First-principles data

Task: estimate the r2SCAN result for MgSn [Fm-3m, cubic].
Answer: ρ 4.52 g/cm3, cohesive energy 2.35 eV atom⁻¹ and density of states at the Fermi energy 0.596 per eV per atom

Q: What does r2SCAN give for MgPdSi [Pnma]?
A: The ρ is 5.47 g/cm3, the decomposition energy ΔE_d (compound minus competing phases) is 16 meV/atom, the cohesive energy is 4.04 eV atom⁻¹ and the density of states at the Fermi energy is 0.34 per eV per atom.

Q: What does r²SCAN+rVV10 give for CsNi3S4 [P6/mmm, hexagonal]?
A: The ρ is 4.03 g/cm3, the decomposition energy ΔE_d (compound minus competing phases) is 36 meV/atom, the cohesive energy is 4.17 eV atom⁻¹ and the density of states at the Fermi energy is 0.79 per eV per atom.

Task: estimate the r2SCAN result for Nb6GaSn [Pm-3, cubic].
Answer: ρ 8.63 g/cm3, decomposition energy ΔE_d (compound minus competing phases) 38 meV/atom, cohesive energy 5.80 eV atom⁻¹ and density of states at the Fermi energy 1.16 per eV per atom

Q: What does r²SCAN+U give for orthorhombic CaVO3 [Pnma, orthorhombic]?
A: The ρ is 4.28 g/cm3 and the decomposition energy ΔE_d (compound minus competing phases) is -2 meV/atom.
Experimentally, it has a density of 4.291 g/cm³ (perovskite type, X-ray cell volume).

Q: What does r2SCAN give for LiHfTiO4 [Imma, orthorhombic]?
A: The ρ is 5.95 g/cm3, the decomposition energy ΔE_d (compound minus competing phases) is 107 meV/atom and the cohesive energy is 6.60 eV atom⁻¹.

Q: What does r2SCAN give for Mn2Fe3Al3 [I4/mmm, tetragonal]?
A: The ρ is 5.84 g/cm3, the decomposition energy ΔE_d (compound minus competing phases) is 55 meV/atom, the cohesive energy is 4.10 eV atom⁻¹ and the density of states at the Fermi energy is 0.49 per eV per atom.

Q: What does r²SCAN+U give for BeMo2O4 [Ima2]?
A: The ρ is 6.27 g/cm3 and the decomposition energy ΔE_d (compound minus competing phases) is 128 meV/atom.

Q: What does rev-vdW-DF2 give for HgH2 [Cmc21, orthorhombic]?
A: The ρ is 6.49 g/cm3 and the decomposition energy ΔE_d (compound minus competing phases) is 364 meV/atom.

Q: What does r²SCAN+rVV10 give for TlGeBr3 [Pna21, orthorhombic]?
A: The ρ is 5.38 g/cm3, the decomposition energy ΔE_d (compound minus competing phases) is 9 meV/atom and the cohesive energy is 2.91 eV atom⁻¹.

Task: estimate the r²SCAN+rVV10 result for D4 AgSbTe2.
Answer: ρ 7.25 g/cm3, decomposition energy ΔE_d (compound minus competing phases) 9 meV/atom, cohesive energy 2.84 eV atom⁻¹ and density of states at the Fermi energy 0.21 per eV per atom
Experimentally, AgSbTe2 (Fm-3m) has a density of 7.12 g/cm³ (composition possibly Ag19Sb29Te52).

Task: estimate the r2SCAN result for NaNiRhAs2 [I-4m2, tetragonal] (ISPIN = 1).
Answer: ρ 6.49 g/cm3, cohesive energy 3.83 eV atom⁻¹ and density of states at the Fermi energy 0.684 per eV per atom

Q: What does r²SCAN+D4 give for S8O [Cm, monoclinic]?
A: The ρ is 1.93 g/cm3 and the decomposition energy ΔE_d (compound minus competing phases) is 81 meV/atom.
Measurements on S8O (Pca21) find a density of 2.13 g/cm³.

Task: estimate the r2SCAN result for GdAl3 [P63/mmc, hexagonal].
Answer: ρ 4.97 g/cm3, decomposition energy ΔE_d (compound minus competing phases) -22 meV/atom, cohesive energy 4.15 eV atom⁻¹ and density of states at the Fermi energy 0.31 per eV per atom
In the lab, GdAl3 (P63/mmc) shows a density of 4.979 g/cm³ (X-ray density).

Task: estimate the r²SCAN+rVV10 result for Sr2SiS4 [P21/m, monoclinic].
Answer: ρ 3.26 g/cm3 and cohesive energy 4.84 eV atom⁻¹
Experiment gives Sr2SiS4 (P21/m) a density of 3.18 g/cm³ (monoclinic, direct density measurement).

Task: estimate the r²SCAN+rVV10 result for KMgBi [P4/nmm, tetragonal].
Answer: ρ 4.57 g/cm3, decomposition energy ΔE_d (compound minus competing phases) -153 meV/atom and cohesive energy 2.38 eV atom⁻¹

Q: What does PBEsol give for Rh2CoGe [I4/mmm, tetragonal]?
A: The ρ is 10.91 g/cm3 and the density of states at the Fermi energy is 1.03 per eV per atom.

Q: What does r²SCAN+rVV10 give for FeTh2S5 [C2/c, monoclinic]?
A: The ρ is 6.62 g/cm3, the decomposition energy ΔE_d (compound minus competing phases) is 10 meV/atom and the cohesive energy is 6.00 eV atom⁻¹.

Task: estimate the r2SCAN result for Mn2NiPt [P4/mmm, tetragonal].
Answer: ρ 11.31 g/cm3, decomposition energy ΔE_d (compound minus competing phases) -2 meV/atom, cohesive energy 4.73 eV atom⁻¹ and density of states at the Fermi energy 0.10 per eV per atom

Task: estimate the r2SCAN result for LaFe2Si2 [I4/mmm, tetragonal] (ISPIN = 1).
Answer: ρ 6.27 g/cm3, cohesive energy 4.94 eV atom⁻¹ and density of states at the Fermi energy 0.533 per eV per atom

Task: estimate the rev-vdW-DF2 result for CdInS2Cl [P3m1, trigonal].
Answer: ρ 4.40 g/cm3 and decomposition energy ΔE_d (compound minus competing phases) 40 meV/atom

Task: estimate the r2SCAN result for HfInB [P-3m1, trigonal] (ISPIN = 1).
Answer: ρ 10.32 g/cm3, cohesive energy 5.56 eV atom⁻¹ and density of states at the Fermi energy 0.47 per eV per atom

Task: estimate the r2SCAN result for CuAsO4 [C2/c, monoclinic].
Answer: ρ 4.15 g/cm3, decomposition energy ΔE_d (compound minus competing phases) 57 meV/atom and cohesive energy 3.98 eV atom⁻¹

Q: What does r²SCAN+rVV10 give for Cs2Cu2TiSe4 [P42/mcm]?
A: The ρ is 5.20 g/cm3, the decomposition energy ΔE_d (compound minus competing phases) is -61 meV/atom and the cohesive energy is 3.99 eV atom⁻¹.